Computed values

crystal  symmetry  case  theory  remark  result
Fe2Mn3Pt2Ni  Pmm2  -  SCAN+rVV10  -  average DOS within approximately ±0.2 eV of the Fermi level 0.795 states/eV per atom; degree of spin polarisation around EF 22.32 %; largest local magnetic moment (spin contribution) 3.332 Bohr magnetons
Ge3SiC6  R3m  -  HSE06  -  average DOS within approximately ±0.2 eV of the Fermi level 0.112 states/eV per atom
Fe3CoPt4  C2/m  -  r2SCAN  -  average DOS within approximately ±0.2 eV of the Fermi level 0.483 states/eV per atom; degree of spin polarisation around EF -40.10 %; largest local magnetic moment (spin contribution) 3.257 Bohr magnetons
TaCo2Al3  P4/mmm  -  LDA  -  average DOS within approximately ±0.2 eV of the Fermi level 0.519 states/eV per atom
Ru7Rh2Ni  P3m1  under biaxial strain of -4.5% in the (0001) plane  WC  -  average DOS within approximately ±0.2 eV of the Fermi level 0.984 states/eV per atom
CSi7  P-4m2  -  PBEsol  -  average DOS within approximately ±0.2 eV of the Fermi level 0.060 states/eV per atom; modulus of rigidity (Hill average) 65.88 GPa; E_Hill 164.2 GPa; single-crystal elastic constant C11 191.2 GPa; single-crystal elastic constant C12 57.11 GPa; single-crystal elastic constant C13 72.96 GPa
ZrAl3-type Pd3In  I4/mmm  +0.5% biaxial strain in the (001) plane  LDA  doubtful: the average over energy may be far from the value at the Fermi level itself, and can even change the other way  average DOS within approximately ±0.2 eV of the Fermi level 0.432 states/eV per atom
Fe4IrCuGe2  P-4m2  -  HSE06  -  average DOS within approximately ±0.2 eV of the Fermi level 0.304 states/eV per atom; degree of spin polarisation around EF -8.30 %; largest local magnetic moment (spin contribution) 3.124 Bohr magnetons
RuCo2Ni  Cm  pressurized to 4 GPa  r2SCAN  -  average DOS within approximately ±0.2 eV of the Fermi level 1.028 states/eV per atom; average vF 2.861 10⁵ m/s; degree of spin polarisation around EF -33.80 %; largest local magnetic moment (spin contribution) 1.910 Bohr magnetons
CeLaCd3Pb3  P-4m2  +2.4% biaxial strain in the (100) plane, other dimensions held  PBEsol  -  average DOS within approximately ±0.2 eV of the Fermi level 1.481 states/eV per atom; E_strained − E_unstrained 11.46 meV per atom; average of the two in-plane principal stresses (tension taken as positive) 2.846 GPa
CO2  Fm-3m  -  PBEsol  -  average DOS within approximately ±0.2 eV of the Fermi level 0.635 states/eV per atom; average vF 4.129 10⁵ m/s; relative energy vs. the Cc polymorph 3067 meV per atom
PtZn  Pmmn  -  HSE06  -  average DOS within approximately ±0.2 eV of the Fermi level 0.264 states/eV per atom; average vF 9.871 10⁵ m/s; modulus of rigidity (Hill average) 51.84 GPa; E_Hill 140.9 GPa; Poisson's ratio (Voigt–Reuss–Hill average) 0.359; polycrystalline longitudinal sound velocity 3.999 km/s
V2N  P42/mnm  -  r2SCAN  -  average DOS within approximately ±0.2 eV of the Fermi level 0.863 states/eV per atom
LiMnN  Pmn2_1  constrained to the LiFeN lattice  PBEsol  -  average DOS within approximately ±0.2 eV of the Fermi level 0.351 states/eV per atom; degree of spin polarisation around EF -33.12 %; largest local magnetic moment (spin contribution) 0.907 Bohr magnetons
YSc2Pd3  P4/mmm  -  r2SCAN  -  average DOS within approximately ±0.2 eV of the Fermi level 0.608 states/eV per atom
YAgAl  C2/m  -  AM05  -  average DOS within approximately ±0.2 eV of the Fermi level 0.591 states/eV per atom
TiTaNbCo  F-43m  -  LDA  -  average DOS within approximately ±0.2 eV of the Fermi level 0.889 states/eV per atom
Ba4O3  R-3m  -  optB88-vdW  -  average DOS within approximately ±0.2 eV of the Fermi level 0.364 states/eV per atom
MnFeCo3Pd3  P4mm  constrained to the MnFeCo3Ni3 lattice  optB88-vdW  -  average DOS within approximately ±0.2 eV of the Fermi level 1.163 states/eV per atom; degree of spin polarisation around EF 25.21 %; largest local magnetic moment (spin contribution) 2.709 Bohr magnetons
Nb2NiBi  P21/m  -0.5% biaxial strain in the (010) plane  HSE06  -  average DOS within approximately ±0.2 eV of the Fermi level 0.509 states/eV per atom; E_strained − E_unstrained 0.204 meV per atom; average of the two in-plane principal stresses (tension taken as positive) -0.511 GPa
PtCo3Al4  P4/mmm  -  vdW-DF3-opt1  -  average DOS within approximately ±0.2 eV of the Fermi level 0.324 states/eV per atom
Al4N2PAs  R3m  under biaxial strain of +1.2% in the (11-20) plane  r2SCAN  -  average DOS within approximately ±0.2 eV of the Fermi level 0.075 states/eV per atom; E_strained − E_unstrained 3.318 meV per atom; average of the two in-plane principal stresses (tension taken as positive) 2.960 GPa
TiMo5NiPt  Pmm2  -  r2SCAN+rVV10  -  average DOS within approximately ±0.2 eV of the Fermi level 1.077 states/eV per atom
Fe3NiSi4  R3  -  PBEsol+SOC  -  average DOS within approximately ±0.2 eV of the Fermi level 0.497 states/eV per atom; largest local magnetic moment (spin contribution) 0.651 Bohr magnetons; highest atom-resolved orbital moment mL in absolute value 0.016 Bohr magnetons